First-principles data

Within PBE, CaPbTi2O5S in Amm2 is found to have a formation enthalpy of -2.45 eV per atom.